PBE+D3(BJ) gives ZrSnTe4 [P3m1] (-1.6% biaxial strain in the (0001) plane) a volume of 29.7 Å³/atom.
GLLB-SC gives CdZnS₂ [#186] ((101̄0) biaxial strain, ε = +2%) an electron effective mass of 0.18 m_e.